First-principles data

We ran r²SCAN on ordered PdIn₀.₅Al₀.₅ (#225) and found that its density is 9.27 g/cc, its energy above the convex hull of competing phases is 82 meV atom⁻¹, its cohesion energy is 4.22 eV atom⁻¹ and its DOS at the Fermi level is 0.30 per eV per atom.
We ran r²SCAN on B1 I1 O6 Sr2 (#6) and found that its density is 4.59 g/cc and its cohesion energy is 4.95 eV atom⁻¹.
We ran r2SCAN+rVV10 on barium copper phosphide (BaCuP) (#187) and found that its density is 5.61 g/cc, its energy above the convex hull of competing phases is -57 meV atom⁻¹ and its cohesion energy is 4.20 eV atom⁻¹.
When OsBeSi (P4/nmm) is calculated with r²SCAN, the density is 10.82 g/cc, the energy above the convex hull of competing phases is 170 meV atom⁻¹ and the cohesion energy is 5.87 eV atom⁻¹.
When potassium cobalt selenide (K₆CoSe₄) (#186) is calculated with r2SCAN+rVV10, the density is 2.93 g/cc, the energy above the convex hull of competing phases is -9 meV atom⁻¹ and the cohesion energy is 3.10 eV atom⁻¹.
We ran r2SCAN+rVV10 on sodium magnesium hydride (Na₂MgH₄) (#64) and found that its density is 1.47 g/cc and its cohesion energy is 2.22 eV atom⁻¹.
When Li2CaHfF8 (I-4) is calculated with r²SCAN, the density is 4.69 g/cc, the energy above the convex hull of competing phases is -14 meV atom⁻¹ and the cohesion energy is 5.41 eV atom⁻¹.
When As1 H1 Ni1 Sc1 (#129) is calculated with r²SCAN, the density is 6.13 g/cc, the energy above the convex hull of competing phases is 29 meV atom⁻¹, the cohesion energy is 4.27 eV atom⁻¹ and the DOS at the Fermi level is 0.48 per eV per atom.
We ran r²SCAN on intermetallic CaTiPd₂ (#123) and found that its density is 6.70 g/cc, its energy above the convex hull of competing phases is 20 meV atom⁻¹, its cohesion energy is 4.33 eV atom⁻¹ and its DOS at the Fermi level is 0.74 per eV per atom.
We ran r²SCAN on barium palladium arsenide (BaPdAs) (#194) and found that its density is 6.73 g/cc, its energy above the convex hull of competing phases is -44 meV atom⁻¹, its cohesion energy is 4.07 eV atom⁻¹ and its DOS at the Fermi level is 0.61 per eV per atom.
We ran r²SCAN on C14 YMg₂ and found that its density is 2.92 g/cc, its energy above the convex hull of competing phases is -6 meV atom⁻¹, its cohesion energy is 2.62 eV atom⁻¹ and its DOS at the Fermi level is 0.90 per eV per atom.
When Ag1 In1 Si1 Te4 (#82) is calculated with r²SCAN, the density is 5.55 g/cc, the energy above the convex hull of competing phases is -6 meV atom⁻¹ and the cohesion energy is 2.98 eV atom⁻¹.